Computed values

| crystal | symmetry | system | functional | remark | result |
|---|---|---|---|---|---|
| Zr12In3Ga | P4/mmm | - | DFT (LDA) | - | density of states within about 0.4 eV of the Fermi level 0.965 states/eV per atom |
| LaMn2Al2C | P4/mmm | neutral La vacancy, 24-atom cell | DFT-HSE06 | - | density of states within about 0.4 eV of the Fermi level 0.388 states/eV per atom; spin polarisation near the Fermi level -19.25 %; largest spin moment on one atom 3.083 μB |
| Y5Hf3N8 | R-3m | neutral Hf interstitial, 32-atom cell | TM | - | density of states within about 0.4 eV of the Fermi level 0.230 states/eV per atom |
| CdI2-type HfTe₂ | - | Zn_Hf, 1 in 9 | r2SCAN+rVV10 | - | density of states within about 0.4 eV of the Fermi level 0.284 states/eV per atom |
| Fe₄Ni₅Pd₅Pt₂ | Cm, #8 | Li_Ni (site 3 of 3), 20% Li | HSE12s | - | density of states within about 0.4 eV of the Fermi level 0.253 states/eV per atom; spin polarisation near the Fermi level -21.06 %; net spin moment of the cell 19.45 μB; largest spin moment on one atom 3.667 μB |
| CaGa₂Pt₃ | P6/mmm, #191 | - | MS-PBEl | doubtful | density of states within about 0.4 eV of the Fermi level 0.237 states/eV per atom |
| Co₃Fe₂MnPt₄ | P2/m, #10 | - | DFT-PBEsol | - | density of states within about 0.4 eV of the Fermi level 1.163 states/eV per atom; spin polarisation near the Fermi level -42.53 %; largest spin moment on one atom 3.240 μB; energy of mixing from MnPt4Co5 and MnPt4Fe5 in the P4/m structure 1.007 meV/atom |
| YNi4Zn8 | C2/m | neutral C interstitial, 26-atom cell | r2SCAN+rVV10 | - | density of states within about 0.4 eV of the Fermi level 0.446 states/eV per atom |
| Ge₁₁Hf₂₀Mo | Amm2, #38 | - | DFT-HSE06 | - | density of states within about 0.4 eV of the Fermi level 0.423 states/eV per atom |
| VCrPd14 | P4/mmm | neutral Pd vacancy (site 3 of 5), 32-atom cell | DFT-PBEsol | doubtful | density of states within about 0.4 eV of the Fermi level 1.268 states/eV per atom; spin polarisation near the Fermi level 6.59 %; net spin moment of the cell 3.865 μB; largest spin moment on one atom 2.701 μB |
| C₄CrMo₅N₆Ta₄ | P3m1, #156 | far pair | DFT-PBEsol | - | density of states within about 0.4 eV of the Fermi level 0.263 states/eV per atom |
| B₂V₃ | P4/mbm, #127 | Y_V (12-fold site), 1 in 18 | DFT-PBEsol | - | density of states within about 0.4 eV of the Fermi level 0.494 states/eV per atom |
| AsCeNi | P6̄m2, #187 | - | HISS | - | density of states within about 0.4 eV of the Fermi level 0.172 states/eV per atom; spin polarisation near the Fermi level 31.57 %; largest spin moment on one atom 0.993 μB |
| InMgRh₂ | Fm3̄m, #225 | - | DFT-r2SCAN | - | density of states within about 0.4 eV of the Fermi level 0.331 states/eV per atom |
| AlCa₆Mg₅ | C2/m, #12 | Mn_Mg (site 1 of 3), 1 in 10 | DFT-PBEsol | - | density of states within about 0.4 eV of the Fermi level 0.814 states/eV per atom; spin polarisation near the Fermi level -7.90 %; net spin moment of the cell 4.102 μB; largest spin moment on one atom 4.318 μB |
| Zr2Si | I4/mcm | Nb substituting for Zr, 1 in 16 | DFT-r2SCAN | - | density of states within about 0.4 eV of the Fermi level 0.493 states/eV per atom |